Computed values

Zr4Pd3Au (space group #6)
functional: r2SCAN+D3(BJ)-ATM
ΔHf: -0.64 eV atom⁻¹

Sc3IrRhPb (space group #139), I4/mmm site ordering, fraction of unlike pairs = 80%
functional: GGA-PBEsol
ΔHf: -0.80 eV atom⁻¹